With r2SCAN+rVV10, we obtain for atomic O adsorbed on fluorinated MgO(111), with 13.1 bridging F per nm² (coverage 1.09 per nm²) (remark: a bond of the surface opens) a minimum O-Mg distance between adsorbate O and surface Mg of 1.93 Å and a minimum O_ads–O_surf bond length of 1.42 Å.